First-principles data

* Ba₅Nd₈Mn₄O₂₁ [I4/m, no. 87]: r2SCAN+U specific isochoric heat capacity cv at T = 298 K 0.341 J/(g K)
* Ba₄Mn₃O₇(BO₃) [Amm2, no. 38]: r2SCAN+U specific isochoric heat capacity cv at T = 298 K 0.403 J/(g K)
* ZnGaON [Pmc2₁, no. 26]: r²SCAN specific isochoric heat capacity cv at T = 298 K 0.457 J/(g K)
* Pr₃Sb₅O₁₂ [I4̄3m, no. 217]: r²SCAN specific isochoric heat capacity cv at T = 298 K 0.333 J/(g K)